Computed values

KZrCl3 [P6_3/mmc] by r²SCAN => formation energy -1.88 eV/atom
monoclinic Ni$_2$Fe$_2$Co$_2$Pd [Pm], Pm order with 42% unlike pairs by MACE-MPA-0 (machine-learned potential) => formation energy 0.07 eV/atom
orthorhombic Ru$_2$IrCo$_3$Ni$_2$ [Pmmm] by GGA-PBEsol => formation energy 0.12 eV/atom
BaAg2PbSi [I4mm] by r²SCAN => formation energy -0.28 eV/atom